According to r²SCAN, KCuHfS3 (011) [No. 63] has a surface energy γ of 0.5 J/m².
At the r2SCAN+rVV10 level, the (001) surface of HfTe [P4/nmm] shows a surface energy γ of 0.3 J/m².
According to r²SCAN, the (10-12) surface of Ti4GeN3 [P63/mmc] has a surface energy γ of 1.9 J/m².
According to r²SCAN, Ti3Mo3B4 (120) [No. 38] has a surface energy γ of 3.3 J/m².
According to r²SCAN, the (01-12) face of strontium magnesium tantalate (Sr3MgTa2O9) [No. 164] (remark: may be polar) has a surface energy γ of 1.7 J/m².
According to r2SCAN+rVV10, the (210) surface of Cd4TeS3 [Pmn21] has a surface energy γ of 0.5 J/m².
At the r2SCAN+U level, CrGeSbO6 (210) [No. 102] (remark: may be polar) shows a surface energy γ of 1.6 J/m².
According to r²SCAN, Li2MgH4 (110) [No. 65] has a surface energy γ of 0.2 J/m².
According to r2SCAN+rVV10, MgHgCd2Se4 (101) [No. 121] has a surface energy γ of 0.6 J/m².
At the r²SCAN level, SrAu3Ge (100) [No. 129] shows a surface energy γ of 0.7 J/m².
According to r²SCAN, the (110) surface of petedunnite (CaZnSi2O6) [C2/c] has a surface energy γ of 0.9 J/m².
According to r2SCAN+rVV10, Al2SiSe (211) [No. 122] has a surface energy γ of 1.0 J/m².
At the r²SCAN level, anti-Ruddlesden–Popper Ca4Bi2O (001) shows a surface energy γ of 0.4 J/m².
At the r²SCAN level, Cs2CoSe2 (010) [No. 72] shows a surface energy γ of 0.1 J/m².
At the r2SCAN+rVV10 level, the (201) surface of TlSeS [C2] shows a surface energy γ of 0.3 J/m².
At the r2SCAN+rVV10 level, Fe2AuGaTe4 (213) [No. 121] shows a surface energy γ of 0.4 J/m².
At the r²SCAN level, α-V3S (110) shows a surface energy γ of 1.8 J/m².
According to GGA-PBEsol, Hf5AgSn3 (0001) [No. 193] has a surface energy γ of 1.7 J/m².
According to r²SCAN, TbFe4Al8 (111) [No. 139] has a surface energy γ of 1.8 J/m².
According to r2SCAN+rVV10, Rb2InGe4As7 (40-1) [No. 8] has a surface energy γ of 0.5 J/m².
According to r²SCAN, Sm2Ir3Ge5 (021) [No. 72] has a surface energy γ of 1.4 J/m².
At the r²SCAN level, the (101) face of manganese distannide (MnSn2) [No. 140] shows a surface energy γ of 0.7 J/m².
According to r²SCAN, the (010) face of cesium tellurate (Cs2TeO4) [No. 62] has a surface energy γ of 0.2 J/m².
According to r2SCAN+rVV10, Sm4InSe2 (012) [No. 63] has a surface energy γ of 1.0 J/m².
At the r²SCAN level, the (114) surface of PbZrO4 [I41/a] shows a surface energy γ of 1.2 J/m².
According to r2SCAN+rVV10, the (001) surface of Ga2SnGeSe6 [Fdd2] (remark: may be polar) has a surface energy γ of 0.3 J/m².
According to r2SCAN+rVV10, the (001) surface of NaTlS3 [Cmc21] (remark: perhaps lowered by a distortion) has a surface energy γ of 0.5 J/m².
According to r²SCAN, pyrite-type palladium pernitride (110) has a surface energy γ of 0.4 J/m².
At the r2SCAN+U level, the (10-17) face of pyrophanite (manganese titanate) [No. 148] shows a surface energy γ of 1.0 J/m².
According to r2SCAN+rVV10, the (110) face of PZT 20/80 (Pb5ZrTi4O15) [No. 75] has a surface energy γ of 1.1 J/m².
According to r²SCAN, Th4Ge3N2 (100) [No. 12] has a surface energy γ of 1.2 J/m².
According to r²SCAN, La3Mn4Sn4 (011) [No. 71] has a surface energy γ of 0.9 J/m².